Computed values

Task: estimate the r²SCAN+SOC result for a neutral Al interstitial in LuAuAl in P31m (27-atom cell, from the pure elements) (remark: doubtful: it includes the strain energy of another functional's geometry).
Answer: formation energy 2.76 eV

Task: estimate the LDA result for a neutral v_Mg center in Mg2HfO4 in #227 (28-atom supercell, elemental reference states) (remark: doubtful: it includes the strain energy of another functional's geometry).
Answer: formation energy 9.95 eV

Q: What does r²SCAN+SOC give for a neutral H_i center in TiHf2NbC4 in #10 (32-atom supercell, elemental reference states) (remark: doubtful: it includes the strain energy of another functional's geometry)?
A: The formation energy is 1.25 eV.

Q: What does vdW-DF2 give for a neutral Al-on-Ag antisite in Ag3Al4 in R3 (28-atom cell, Al-rich) (remark: doubtful: it includes the strain energy of another functional's geometry)?
A: The formation energy is 0.06 eV.

Q: What does HSE06 give for a neutral H_i center in NaBe4As3 in #123 (64-atom supercell, elemental reference states) (remark: doubtful: it includes the strain energy of another functional's geometry)?
A: The formation energy is 2.39 eV.

Q: What does r2SCAN give for a neutral v_S center (site 2 of 4) in Bi5S7 in #12 (36-atom supercell, S-rich conditions)?
A: The formation energy is 0.47 eV.

Q: What does r2SCAN give for a neutral Ba vacancy in BaMg2Bi2 in I4/mmm (45-atom cell, from the pure elements) (remark: doubtful)?
A: The formation energy is 3.41 eV.

Task: estimate the PBEsol result for a neutral Ga_Al center (site 1 of 2) in GaAl5P6 in #157 (36-atom supercell, elemental reference states).
Answer: formation energy 0.37 eV

Q: What does HSE06 give for a neutral Pt interstitial in PtBi2 in P-3m1 (27-atom cell, Bi-rich) (remark: doubtful: it includes the strain energy of another functional's geometry)?
A: The formation energy is 0.30 eV.

Q: What does r2SCAN give for a neutral Mo interstitial in Ra2MgMoO6 in Fm-3m (30-atom cell, from the pure elements)?
A: The formation energy is 7.54 eV.

Q: What does r2SCAN give for a neutral P-on-I antisite in Ba2PI in R-3m (28-atom cell, from the pure elements)?
A: The formation energy is 4.31 eV.

Task: estimate the LDA result for a neutral Sn vacancy (site 1 of 5) in Sn5Ge4Si in Cm (30-atom cell, from the pure elements) (remark: doubtful: it includes the strain energy of another functional's geometry).
Answer: formation energy 2.57 eV

Task: estimate the PBEsol result for a neutral v_Mn center in MnCo7 in #123 (32-atom supercell, Co-rich conditions) (remark: doubtful).
Answer: formation energy 2.17 eV

Q: What does r²SCAN+rVV10 give for a neutral Ni_Pt center in Fe3PtPdNi3 in #99 (32-atom supercell, elemental reference states)?
A: The formation energy is 0.72 eV.

Q: What does HSE06 give for a neutral Co_Zr center (14-fold site) in Zr6CoSe2 in #157 (27-atom supercell, elemental reference states) (remark: doubtful: it includes the strain energy of another functional's geometry)?
A: The formation energy is 0.25 eV.

Task: estimate the rVV10 result for a neutral Se_Te center (site 3 of 5) in ordered Sb2Se0.5Te2.5 in #8 (30-atom supercell, elemental reference states).
Answer: formation energy -0.24 eV